beta-sodium azide, relaxed from R-3m
functional: vdW-DF-C09
formation energy per atom: -0.40 eV per atom
lab value: formation enthalpy 21.7 kJ/mol (298.15 K)